Calculated properties

| formula | symmetry | case | functional | remark | result |
|---|---|---|---|---|---|
| N substituting for O, with H added, near the a-SiO2/a-InGaZnO4 interface | - | 6.5 Å into the amorphous InGaZnO4 from interface 1 | HSE06 hybrid DFT | one site in one model; includes a wider rearrangement of the stack; an unsure charge correction; the passivant doesn't stay bonded at the defect; binding against interstitial H probably comes from the glass's unlike sites, not an attraction; not checked against measurements | H dissociation energy to interstitial H 6.0 Å into a-InGaZnO4, E_F at mid-gap of a-InGaZnO4 0.35 eV |
| cubic yttrium sesquioxide | - | Va_{O}–Va_{Y} center, charge -2, spin 1/2, on the Y site with 6 O at a mean 2.28 Å, about C1 symmetry | r2SCAN on HSE06 geometries | - | total oxygen spin population 0.29 electrons; total yttrium spin population 0.70 electrons |
| WN | Pm-3m | Br trapped at a vacancy of N, Br next to 4 W and 8 N | r2SCAN meta-GGA | - | shortest Br-W interatomic distance 2.37 Å; shortest Br-N interatomic distance 2.91 Å; distance from Br to the nearest ideal N lattice site (vacant) 0.00 Å |
| InGaZnO4 with an amorphous structure | - | O atom (bonded to 1 In, 1 Ga and 1 Zn; to 2 In, 1 Ga and 1 Zn without the defect; 3.01 Å from the defect) at an O vacancy holding one H (charge -1; as H on metal; the missing O was bonded to 2 In and 2 Zn; nearest metals Zn at 1.8 Å, Zn at 2.0 Å, In at 2.1 Å, In at 2.6 Å and Zn at 3.8 Å) | HSE06 on r2SCAN geometries | such values missed their lab check; a learned potential made the glass; it may ionize in a larger cell; metals trap two of the electrons, and in HSE06 such forms are almost never as stable as charge +1 | ¹⁷O C_Q 5.04 MHz |
| bare (0001)-oriented cobalt surface | - | reacted CF2 (split into CF (on Co) and F (on Co)), coverage 1.19 per nm² | r2SCAN on r2SCAN+rVV10 geometries | other products may be lower | surface work function in the presence of the adsorbate 5.28 eV |
| 4H-carborundum | P6_3mc, no. 186 | Se_{C}, 4H polytype, charge +1, spin 1/2, on the hexagonal site of C, about Cs symmetry, nucleus: C with 4 Si at 1.84 to 1.89 Å, 1.84 Å from the atom with the most spin | HSE06 hybrid DFT | - | principal ¹³C hyperfine coupling constant of smallest magnitude 48.7 MHz; intermediate-magnitude principal value of the ¹³C hyperfine tensor 49.2 MHz; principal ¹³C hyperfine coupling constant of largest magnitude 51.8 MHz; core-polarization contribution to the ¹³C isotropic hyperfine coupling constant 1.04 MHz |
| α-aluminum(III) oxide | R-3c, no. 167 | Rh_{Al}, charge -2, spin 1, about C3 symmetry, nucleus: Al with 6 O at 1.78 to 2.00 Å, 3.59 Å from the atom with the most spin, mean of 3 alike | HSE06 hybrid DFT | - | ²⁷Al nuclear quadrupole coupling constant (NQCC) -6.51 MHz; asymmetry parameter η 0.40; N↑ − N↓ in the atom's Voronoi cell 0.002 electrons; integrated p spin density inside the atomic PAW sphere 0.001 electrons; d-projected spin magnetization within the atom's PAW sphere 0.001 electrons |
| N2O* → NO* + N* on Rh(111) precovered with 9.9 O/nm² | - | 1.01 nm² cell | optB88-vdW//rev-vdW-DF2 | not checked against measurements; the layer rearranges into a higher form than its reference, and a lower one may exist; the search may have missed a lower arrangement of the layer | surface reaction energy ΔE, each adsorbate in its own cell 0.45 eV |
| GaP:Si (F-43m, N_Si = 3.9×10²⁰ cm⁻³, 1.56% of P sites) | - | periodic array of neutral dopants, at the undoped r2SCAN lattice, no spin-orbit coupling | LAK on r2SCAN geometries | not checked against measurements | Fermi level position below the valence band maximum of the undoped host at the same hole concentration with a jellium background 0.131 eV |
| cubic diindium trioxide | - | Tc_{In}, on the In site with 6 O neighbours at a mean 2.19 Å, net spin 2 μB at charge +2 and 3 μB at charge +1, in a metastable form at charge +1 | HISS | this method missed its lab check | E(+/2+) - E_VBM 1.80 eV; E_CBM - E(+/2+) 1.74 eV |
| GaN(10-10) with NH2 and H coadsorbed one per site on all first-layer Ga and N atoms respectively | - | loss peak (mostly the scissor of NH2 bonded to Ga) in the infrared difference spectrum (after less before, reacting groups only, field normal to the surface, 20 cm-1 line width) of the step N-H* + HfCl4 → N-HfCl3* + HCl, 1.0 nm² cell | r2SCAN+rVV10 | the product may have lower forms | harmonic vibrational wavenumber ν̃ 1557 1/cm |
| 3R-MoS2 | R3m | Ir on Mo's site | HSE06 hybrid DFT | - | ZPL energy for hole capture by the -1 charge state 0.81 eV; relaxation energy E_rel (hole capture, initial charge -1) 0.34 eV; avg. phonon energy (h⁺ capture at q = -1) 15 meV; ΔE_b (classical, nonradiative hole capture, q = -1) 0.17 eV; free-to-bound emission peak (radiative hole capture, initial q = -1) 0.47 eV; FWHM at 300 K of the luminescence from hole capture by a centre of charge -1 0.32 eV |
| α-quartz SiO2(0001) slab carrying 9.7 geminal silanols per nm², onto which 5.6 HF per nm² were placed | - | one impact of a neutral 25 eV Ar atom, incident along the normal, aimed at a point 0.1 Å from the highest Si atom, on a line that passes 0.63 Å from O 3.1 Å above the top and 0.63 Å from H 2.6 Å above the top, slab at 0 K, depths below the host's highest atom, negative above it | r2SCAN molecular dynamics | the total energy wasn't well conserved; one trajectory, not a mean | change in potential energy ΔU at t = 53.3 fs 8.44 eV; change in potential energy ΔU at t = 121.3 fs 12.56 eV; change in potential energy ΔU at t = 207.9 fs 11.45 eV; change in potential energy ΔU at t = 294.7 fs 9.74 eV; change in potential energy ΔU at t = 412 fs 8.82 eV |
| near-interface V_P, fully strained (pseudomorphic) In0.5Ga0.5As on InP(001) | - | 8.2 Å into the InP from interface 1, at a site bonded to 4 In | TASK | one site in one model; the same calculation in HSE06 missed its lab check | Hubbard U of the defect level, U_eff, with q = 0 as the middle charge state -0.19 eV |
| one K atom on free-standing monolayer 1H-MoS2 with O in place of both S atoms of one column | - | where it lands, in a periodic sheet of 81 atoms | r2SCAN+rVV10 | the spin state depends on the k-mesh | ε_HOMO relative to E_vac on the atom's side -3.67 eV; ε_LUMO relative to E_vac on the atom's side -3.59 eV |
| wurtzite ZnO | P63mc | Pb on Zn's site, charge +1, spin 1/2, about C3v symmetry, nucleus: Zn with 4 O at 1.97 to 1.98 Å, 5.24 Å from the atom with the most spin | r2SCAN on HSE06 geometries | - | quadrupole coupling constant of ⁶⁷Zn 1.88 MHz; N↑ − N↓ in the atom's Voronoi cell 0.001 electrons |